We ran HSE on BaSrMoWO8 in I-4 (lattice parameters set to BaCaMoWO8 values) and found that its calculated smallest direct gap is 5.549 eV.
When PbSrTi2O6 in P4mm (+3% uniaxial deformation along [110]) is calculated with rVV10, the energy relative to the unstrained cell is 7.916 meV/atom and the uniaxial stress, positive in tension is 6.847 GPa.
When ScInO3 in R3c is calculated with DFT-LDA, the electron effective mass is 0.40 electron masses.
We ran GFN1-xTB (tight binding) on ordered Ge0.25Si0.75 in P3m1 ((0001) biaxial strain, ε = -1.2%) and found that its volume is 22 Å³ per atom.
When Si4C3Ge in P3m1 is calculated with DFT-LDA, the volume is 13 Å³ per atom.
We ran PBE+U on BiFe2CoO6 in P21/c and found that its magnetic moment is 0.0 μB per atom.
When Ta3Nb2VN6 in P-6 is calculated with GGA-PBE, the density of states within about 0.4 eV of the Fermi level is 0.169 states/eV per atom.
We ran GGA-PBEsol on Pb2ZrSnO6 in Pmm2 (+1.2% biaxial strain in the (010) plane) and found that its calculated smallest direct gap is 2.246 eV.
When LiPS3 in C2/m (uniaxial strain ∥ [010]: +2%, transverse dimensions constant) is calculated with GGA-PBE, the mean distance to the nearest neighbour is 2.151 Å, the shortest distance from P to its first shell of neighbours is 1.997 Å and the longest distance from P to its first shell of neighbours is 2.157 Å.
When Hf3S4Se2 in P-3m1 is calculated with DFT-LDA, the calculated band gap is 0.3 eV.
When PbTiCSn in P3m1 is calculated with rev-vdW-DF2, the volume is 21 Å³ per atom.
We ran HSE on wurtzite BN ((10-10) biaxial strain, ε = +1%) and found that its calculated band gap is 6.6 eV. In experiments on unstrained BN (hexagonal, P63/mmc), the band gap is 6.4 eV (approximate).